crystal & space group & case & method & remark & result \\
\hline
K2Sn2O5 & C2/m & - & r2SCAN & doubtful & orientationally averaged effective hole mass (harmonic average) 4.603 m_0 \\
HgO & P3221 & - & r2SCAN+D3(BJ) & - & orientationally averaged effective hole mass (harmonic average) 1.561 m_0 \\
YSc2Ga2N5 & R3m & - & r2SCAN & - & orientationally averaged effective hole mass (harmonic average) 0.554 m_0 \\
ScAl2Ga2N5 & C2 & - & r2SCAN & doubtful & orientationally averaged effective hole mass (harmonic average) 1.816 m_0 \\
Al7As3P4 & R3m & - & PBEsol & - & orientationally averaged effective hole mass (harmonic average) 0.376 m_0 \\
K2YBiS4 & P2/m & - & LDA & doubtful & orientationally averaged effective hole mass (harmonic average) 0.891 m_0 \\
K2SrZn2Se3S & P-1 & - & PBEsol & doubtful: it relaxed to a cell whose proportions differ from the given one's by over 8% & orientationally averaged effective hole mass (harmonic average) 0.791 m_0; E − E(Cm ordering) -10.89 meV atom⁻¹ \\
C9H3Cl2NO2S & C2/c & at 1.5 GPa & HSE06+D3 & doubtful & orientationally averaged effective hole mass (harmonic average) 4.974 m_0 \\
SnS2 & R-3m & at 2 GPa & r2SCAN & - & orientationally averaged effective hole mass (harmonic average) 0.670 m_0 \\
BeZn3Se4 & P-43m & +1.5% strain applied along the [001] axis & LDA & - & orientationally averaged effective hole mass (harmonic average) 0.296 m_0 \\
ScSiGeTaO8 & I-4m2 & (001)-plane biaxial strain: +2.4% & PBEsol & - & orientationally averaged effective hole mass (harmonic average) 2.443 m_0; strain energy 13.09 meV atom⁻¹; average in-plane stress (σxx + σyy)/2 (tensile > 0) 8.028 GPa \\
Sr2ZrTiO6 & P4/mmm & using the Ca2ZrTiO6 cell parameters & AM05+U & doubtful & orientationally averaged effective hole mass (harmonic average) 1.237 m_0 \\
SrCaCu4O4 & I-4m2 & [100]–[001] shear strain: +4.5% & LDA & doubtful: the cells may differ in a second way, such as a distortion that only some of them made, so their differences needn't come from the stated change & orientationally averaged effective hole mass (harmonic average) 0.716 m_0 \\
C8H18N2Te4 & C2/m & at 2 GPa & LDA & - & orientationally averaged effective hole mass (harmonic average) 2.009 m_0 \\
NaHCl2 & Pnnm & +4.5% strain along the [010] axis, no transverse cell relaxation & PBEsol & doubtful & orientationally averaged effective hole mass (harmonic average) 1.402 m_0 \\
Cl & Pbca & - & r2SCAN+D3(BJ) & - & orientationally averaged effective hole mass (harmonic average) 2.666 m_0 \\
Ge2SnSiO8 & Pmmm & +1% strain applied along the [001] axis & r2SCAN & - & orientationally averaged effective hole mass (harmonic average) 1.520 m_0; strain energy 1.067 meV atom⁻¹; uniaxial stress (tension positive) 4.492 GPa \\
C5N4 & R3c & at 3 GPa & GLLB-SC & doubtful & orientationally averaged effective hole mass (harmonic average) 2.602 m_0 \\
SnSi5N8 & Pm & [010]–[001] shear strain: +6.75% & r2SCAN & - & orientationally averaged effective hole mass (harmonic average) 1.212 m_0; median of the optical transition energies 9.867 eV; strain energy 14.65 meV atom⁻¹; shear stress σs 6.133 GPa \\
SbAlI6 & C2/m & - & r2SCAN+rVV10 & doubtful & orientationally averaged effective hole mass (harmonic average) 1.847 m_0 \\
Ca4SbBr5 & C2/m & - & PBEsol+D3(BJ) & - & orientationally averaged effective hole mass (harmonic average) 0.547 m_0 \\
MgZn4O5 & Immm & ε_biax = +2% in the (001) plane, all other strains zero & r2SCAN & doubtful & orientationally averaged effective hole mass (harmonic average) 0.912 m_0 \\
W2Mo2SeTe7 & P3m1 & +2% uniaxial strain along [1-100], other dimensions held & GLLB-SC & - & orientationally averaged effective hole mass (harmonic average) 1.477 m_0 \\
rhombohedral Al4C3 & R-3m & +2.4% shear strain between [1-100] and [11-20] & r2SCAN & - & orientationally averaged effective hole mass (harmonic average) 0.736 m_0; strain energy 2.361 meV atom⁻¹; shear stress σs 2.782 GPa \\
Sn3Si2GeN8 & Cm & at 10 GPa & MVS & - & orientationally averaged effective hole mass (harmonic average) 0.710 m_0 \\
orthorhombic Sb2S3 & - & +1.5% strain applied along the [001] axis & r2SCAN+D3(BJ) & - & orientationally averaged effective hole mass (harmonic average) 0.591 m_0; strain energy 0.533 meV atom⁻¹; uniaxial stress (tension positive) 0.502 GPa \\
Zr3TiO8 & P-43m & at 7.5 GPa & PBEsol & - & orientationally averaged effective hole mass (harmonic average) 2.194 m_0 \\
Y3GaO6 & R3 & - & HSE06 & doubtful & orientationally averaged effective hole mass (harmonic average) 2.798 m_0 \\
Mg2SeS & P-4m2 & - & r2SCAN & doubtful & orientationally averaged effective hole mass (harmonic average) 0.675 m_0 \\
Sr2Ca2SiGe & Imma & ε_biax = +3% in the (001) plane, all other strains zero & GLLB-SC & doubtful & orientationally averaged effective hole mass (harmonic average) 0.788 m_0 \\
HgGeO3 & R-3c & - & r2SCAN & - & orientationally averaged effective hole mass (harmonic average) 1.984 m_0 \\
C9H6AuClN3PS3 & P-1 & - & r2SCAN+D4 & - & orientationally averaged effective hole mass (harmonic average) 2.040 m_0 \\